BaCa2Si3O9 (P-1) by r²SCAN => crystal elongation from the Wulff construction 1.125, flatness of the crystal's equilibrium form 1.77, dominant facet family's share of the equilibrium crystal shape (ECS) area 43 %, Wulff-averaged surface energy 0.62 J m-2, E_form (5 nm NP) -3.197 eV/atom, sphericity (Wulff construction) 0.82
Sc2CuGa3 (Pmm2) by r2SCAN+rVV10 => crystal elongation from the Wulff construction 1.01, flatness of the crystal's equilibrium form 1.22, Wulff-averaged surface energy 1.523 J m-2, E_form (5 nm NP) -0.407 eV/atom, sphericity (Wulff construction) 0.95